Calculated properties

triclinic Bi25 Ga1 O39 in P1, V_{O} defect, site at 0.97 0.59 0.1, multiplicity 1, Wyckoff letter a
functional: r²SCAN with HSE06 band edges
remark: further charges may be stable
ZPL (h⁺ capture at q = 0): 2.30 eV
reorganization energy for hole capture by the q = 0 defect: 0.87 eV
average vibrational quantum for hole capture by a center of charge 0: 43 meV
lower bound to the Huang-Rhys S factor for hole capture at a centre in charge state 0: 20.4
ΔEb (classical, nonradiative hole capture, q = 0): 0.58 eV
Eem (radiative h⁺ capture, initial charge 0): 1.43 eV

NdRhSi3 in I4mm, (001) surface, ending in Nd over Si
functional: r²SCAN
vacuum work function: 2.7 eV

melilite-type strontium zinc silicate, Nd_{Sr} defect, defect formation energy minimized over growth conditions
functional: r²SCAN with HSE06 band edges
remark: further charges may be stable
defect formation energy at mid-gap: -0.40 eV

(01-12)-oriented rhombohedral Co2 Ir3 surface in R-3m, Ir termination above Co, Ir and Co
functional: r²SCAN
atom-projected moment m of the Co atoms closest to the surface: 2.10 Bohr magnetons

CoGa0.733Zr0.267 in Pm-3m, substitutionally disordered alloy
functional: r²SCAN
energy of mixing: -9.2 meV atom⁻¹
interaction parameter of mixing Ω_mix: -0.094 eV per shared site
net spin magnetization: 0.00 μB per atom
density: 8.61 g/cm^3
departure of the cell volume from Vegard's law (positive if larger): 1.0 %

Lu4Hf3O12 in P-1, Zr on Lu's site, site 2i at 0.39 0.7 0.87
functional: r²SCAN with HSE06 band edges
remark: further charges may be stable
ZPL (h⁺ capture at q = -1): 5.19 eV
reorganization energy for hole capture by the q = -1 defect: 1.63 eV
average vibrational quantum for hole capture by a center of charge -1: 42 meV
ΔEb (classical, nonradiative hole capture, q = -1): 1.94 eV
Eem (radiative h⁺ capture, initial charge -1): 3.56 eV
photoluminescence linewidth at 300 K for recombination of a valence-band hole with the defect in charge state -1: 0.75 eV

Ag2SnTeS2 in Imm2, F on S's site, in the growth that favours it most
functional: r²SCAN+rVV10 with HSE06 band edges
remark: further charges may be stable
E_f(q = +1, EF = E_VBM): 0.59 eV
E_f(q = -1, EF = E_VBM): 1.83 eV

Ca3Ag2Al7 in R-3m, (0001) surface, ending in Al over Ca and, on the other side, ending in Ca over 3 Al
functional: r²SCAN
mean surface energy γ: 1.07 J m⁻²
isotropic part of the mean tensile surface stress: 1.4 N/m